* Fe3Ge in Fm-3m, Mn_Ge, substitution level 1/8: r2SCAN substitutional energy 0.14 eV
* Ga7Te10 in R32, C_Ga (site 1 of 3), substitution level 1/14: HSE06 substitutional energy 5.17 eV
* TlGaF6 in R-3, Si_Ga, substitution level 1/4: r2SCAN substitutional energy -2.38 eV
* FrRbMnF5 in Pmmm, Fe_Mn, substitution level 1/4: PBEsol substitutional energy 1.14 eV
* BiO2 in Pnna, As_Bi (site 1 of 2), substitution level 1/16: r2SCAN substitutional energy 0.70 eV
* bct In, Bi_In, substitution level 1/32: LDA (remark: doubtful: it includes the strain energy of another functional's geometry) substitutional energy 0.16 eV
* 3C-SiC, Fe_Si, substitution level 1/27: r2SCAN+rVV10 substitutional energy 3.79 eV
* NbRhNi4 in F-43m, Co substituting for Rh, 1 in 4: r2SCAN (remark: doubtful: two programs disagree under PBEsol) substitutional energy 0.27 eV
* CoPd3Si4 in Pm, Bi_Si (site 4 of 4), substitution level 1/16: HSE06 (remark: doubtful: it includes the strain energy of another functional's geometry) substitutional energy 2.17 eV
* Ga5AlSb6 in Pmm2, Pb_Al, substitution level 1/4: optB88-vdW (remark: doubtful: it includes the strain energy of another functional's geometry) substitutional energy 1.10 eV
* ZrSnS3Se in P3m1, La_Zr (site 2 of 2), substitution level 1/6: rev-vdW-DF2 substitutional energy 0.19 eV
* ScO2 in C2/m, As_O (next to 4 Sc), substitution level 1/16: LDA (remark: doubtful: it includes the strain energy of another functional's geometry) substitutional energy 6.27 eV
* Ba2PdZn4Ge3 in C222, Ga substituting for Zn (site 3 of 3), 1 in 12: HSE06 (remark: doubtful: it includes the strain energy of another functional's geometry) substitutional energy -0.20 eV
* Ca4Ag2InGa in R-3m, Zn_Ga, substitution level 1/4: optB88-vdW (remark: doubtful: it includes the strain energy of another functional's geometry) substitutional energy 0.59 eV
* BiSbOS2 in Cmme, As_S (4-fold site), substitution level 1/12: MACE-MPA-0+D3(BJ) (machine-learned potential) substitutional energy 1.03 eV
* TiAgZn6 in P4/mmm, Zr_Ti, substitution level 1/4: LDA (remark: doubtful: it includes the strain energy of another functional's geometry) substitutional energy -0.23 eV
* La9AlSn2 in P4/mmm, Pb_Sn, substitution level 1/4: HSE06 substitutional energy 0.30 eV
* Cu2ZnSiSSe3 in Cm, Ga_Zn, substitution level 1/4: r2SCAN substitutional energy 1.34 eV
* fluorite-type PtSn2 in Fm-3m, Pd_Sn, substitution level 1/16: BEEF-vdW (remark: doubtful: it includes the strain energy of another functional's geometry) substitutional energy 0.03 eV
* Nb2VAu2 in I4/mmm, Ti substituting for V, 1 in 5: PBEsol substitutional energy -0.10 eV
* Mg3Nb6O11 in P-3m1, As_O (next to 1 Mg and 3 Nb), substitution level 1/22: AM05 (remark: doubtful: it includes the strain energy of another functional's geometry) substitutional energy 5.72 eV
* Mg3YRhNi7 in R3m, Au substituting for Rh, 1 in 4: PBEsol substitutional energy -0.09 eV
* La3Co2Ge4 in C2/m, As_Ge (3-fold site), substitution level 1/12: r2SCAN substitutional energy -0.82 eV
* SrCu7O12 in Im-3, F_O, substitution level 1/24: MS-B86bl (remark: doubtful: it includes the strain energy of another functional's geometry) substitutional energy -1.80 eV
* RbSb2Se4 in P-1, As_Se (site 3 of 4), substitution level 1/24: rev-vdW-DF2 (remark: doubtful: this method may have relaxed the cell to another structure than the given one) substitutional energy 1.47 eV
* CuHg2GaTe4 in I-42m, Pb substituting for Cu, 1 in 4: HSE06 (remark: doubtful: it includes the strain energy of another functional's geometry) substitutional energy 1.54 eV
* HfTi5N4 in P-1, O_N (next to 1 Hf and 5 Ti), substitution level 1/12: GAM (remark: doubtful: it includes the strain energy of another functional's geometry) substitutional energy -1.48 eV
* AlB2-type TiB2, Ru_Ti, substitution level 1/8: r2SCAN substitutional energy 3.72 eV
* zincblende BeS in F-43m, Si_Be, substitution level 1/27: r2SCAN+rVV10 (remark: doubtful: it includes the strain energy of another functional's geometry) substitutional energy 5.29 eV
* ScRhNiZn in F-43m, Pd_Ni, substitution level 1/8: PBEsol substitutional energy -0.77 eV
* B20 CoSi, Cd_Si, substitution level 1/16: PET-OMat-S (machine-learned potential) substitutional energy 2.88 eV
* Zr2Pt9Sn in P4/mmm, Co_Pt (site 2 of 4), substitution level 1/18: BEEF-vdW (remark: doubtful: it includes the strain energy of another functional's geometry) substitutional energy 1.15 eV